Simulation summary

free-standing 4-cation-layer film of hexagonal P-3m1 La₂O₃ with (0001) faces, indexed on a 3.9 × 3.9 × 6.1 Å cell, 2×2 cell, with 1 H2O taken up on each face per 53 Å² cell by LDA on r²SCAN+rVV10 geometries (remark: not checked against measurements; it may have no barrier to the lower form; only metastable) → film energy relative to the bulk hexagonal (P-3m1) phase and free H₂O molecules at 0 K 253.8 meV per cation